compound; symmetry; system; method; remark; result
pair of neutral He and Ba atoms in vacuum; -; lowest state found, impact parameter b = 0, vs. E_cm; scalar-relativistic CCSD(T); not checked against measurements; "distance of closest approach (at 1000 eV) 0.2953 Å; distance of closest approach (at 3000 eV) 0.1715 Å"
CrGa₄; Im-3m; crystal structure from r2SCAN; r²SCAN + spin-orbit coupling; -; product ρλ of resistivity and mean free path (constant mean free path) 109 ×10⁻¹⁶ Ω m²
O-site N in amorphous Ga-Zn mixed oxide ([Ga]:[Zn] = 2:1); -; at an O site with original bond lengths of 1.81 and 1.88 Å (Ga–O) and 1.99 Å (Zn–O); hybrid DFT (HSE06); "a learned potential made the glass; not checked against measurements, and a related check on crystals missed; a single hole may be bound too weakly; one site in one model"; effective correlation energy U 0.67 eV
interstitial O atom at the Ti(0001)/CoSi₂(111) coincidence interface with Si termination on the CoSi₂ side; -; solute coverage 1 atom per 0.86 nm², 7:12 coincidence cell, 10.9° rotation, Ti strained -2.2% and -2.2%; DFT (r2SCAN); "this method missed its lab check; an idealized interface, with no sites tried inside the Ti; the partner has distorted; the fracture surfaces are metastable; the host has moments that may be an artifact; the interface was relaxed in a higher electronic state; the conductor would break within itself first"; "Rice-Wang change in the work of separation per solute atom (negative if embrittling) (solute on the CoSi2 fracture surface) 3.36 eV; change in the work of separation per area (solute on the CoSi2 fracture surface) 0.63 J/m²"
Ti; P63/mmc; interstitial C, most stable site, C next to 6 Ti; DFT (r2SCAN); -; "shortest C-Ti distance 2.09 Å; distance of C from the nearest ideal Ti site 2.05 Å"
1,3-dimethylimidazol-2-ylidene adsorbed on TiN(111), with a full layer of O in the places of the next N; -; associative (non-dissociative) adsorption at 1.08 nm⁻²; r²SCAN+rVV10; "an idealized termination; a bond of the surface opens"; "deformation energy of the surface 1.42 eV; deformation energy of the adsorbate 0.14 eV; interaction energy of the deformed adsorbate and surface -3.39 eV; nonlocal dispersion term of the adsorption energy -0.31 eV"
the reaction H2* → 2 H* on Ru(0001) precovered with 2.9 tmm per nm²; -; 1.02 nm² cell, tmm: trimethylenemethane; optB88-vdW//rev-vdW-DF2; the same calculation in rev-vdW-DF2 missed its lab check on clean surfaces' barriers; "reverse activation barrier from the separately adsorbed products 0.57 eV; energy of the transition state relative to the gas-phase reactant -0.14 eV; energy of the transition state less that on the clean surface, both relative to the gas 0.25 eV"
N at the Cu(111)/α-quartz SiO₂(0001) coincidence interface with O-terminated SiO₂; -; area per solute 0.66 nm², supercell with 4:1 surface cells, rotation angle 0°, in-plane strains in SiO₂ of 2.8% and 2.8%; DFT (r2SCAN); "not checked against measurements; an idealized interface, with no sites tried inside the SiO2"; segregation energy from an interstitial site in bulk Cu (negative if bound) (most stable site) -0.46 eV
clean adatom-covered Ge(111)-(2×2) surface; -; "reaction BH3(g) → BH2* + H* (dissociative adsorption; BH2 goes to the Ge rest atom and H to the Ge adatom) at an adatom and the nearest rest atom (bare Ge and bare Ge), 1.66 nm² supercell"; r²SCAN+rVV10; "this method missed its lab check on barriers; other bonds change too"; "activation barrier (from the adsorbed state) 1.04 eV; transition-state energy (relative to the separated reactants) -0.22 eV; reverse barrier 0.43 eV"
gas-phase dissociation ZnEt(NEtMe) → Zn(NEtMe) + C2H5; -; -; B2GP-PLYP-D3(BJ)//ωB97X-D3(BJ); not checked against measurements; bond dissociation energy at 0 K 2.94 eV
OH-terminated amorphous Al₂O₃ (7.2 OH nm⁻²); -; "reaction [C5H5N]* + Mo(CO)6 → [C5H5N]Mo(CO)5* + CO at a full inhibitor layer of pyridine (bound by pyridine → pyridine*; 0.9 per nm²), surface cell area 1.11 nm²"; optB88-vdW//r²SCAN+rVV10; "not checked against measurements; a product has no bond to the surface, and might desorb; one patch of a glass that a learned potential made; other bonds change too; the slab has a lower form"; "reaction energy (from the separated reactants to the adsorbed products) 0.31 eV; reaction energy (from the separated reactants to the separated products) 0.69 eV"
amorphous InGaZnO4 of low density (4.75 g/cm³); -; "O atom (bonded to 1 In and 2 Zn; 3.51 Å from the defect) at an O vacancy (charge +2; the missing O was bonded to 2 In and 1 Zn; nearest metals Zn at 2.4 Å, Zn at 2.8 Å, In at 2.9 Å, Ga at 3.9 Å and Zn at 4.0 Å)"; HSE06 on r²SCAN geometries; "such values missed their lab check; a learned potential made the glass; includes a lasting rearrangement of the glass"; quadrupole coupling C_Q of ¹⁷O 4.97 MHz
Cu(100) with 1.0 F per nm² on its terrace; -; etch step *Cu + *F → CuF(g) (the Cu is an adatom, and takes F from the terrace), 1.01 nm² cell; r²SCAN+rVV10; not checked against measurements; "reaction energy (to the separated products) 3.33 eV; reaction energy (to the adsorbed products, before desorption) 0.06 eV; desorption energy of the gaseous product 3.27 eV"
hydroxylated wurtzite ZnO(0001) with 5.6 bridging OH/nm²; -; reaction O-H* + InMe3 → O-InMe2* + CH4 (first ligand exchange), 1.08 nm² supercell; transition-state theory on HSE06-D3(BJ)//r²SCAN+rVV10; "r2SCAN+rVV10 missed its lab check on barriers; the polar slab has an unscreened field"; "log10 of the rate constant of crossing the barrier in s⁻¹ (from the adsorbed state, 100 °C) 2.9; log10 of the rate constant of crossing the barrier in s⁻¹ (from the adsorbed state, 200 °C) 5.0; log10 of the rate constant of crossing the barrier in s⁻¹ (from the adsorbed state, 300 °C) 6.4; log10 of the rate constant of crossing the barrier in s⁻¹ (from the adsorbed state, 400 °C) 7.4"
gas-phase dissociative electron attachment e⁻ + Hf(EtCp)(NMe2)2 → Hf(EtCp)(NMe2)⁻ + NMe2; -; -; r²SCAN-D4//ωB97X-D3(BJ); not checked against measurements; thermochemical threshold energy at 0 K 3.58 eV
isolated W adatom on clean m-HfO₂(-111); -; prior to any reaction with the substrate; DFT-PBEsol; "the same calculation in r2SCAN+rVV10 missed its lab check; rests on an intact structure that is metastable against reacting with the surface"; binding energy against the free atom (positive if bound) 2.81 eV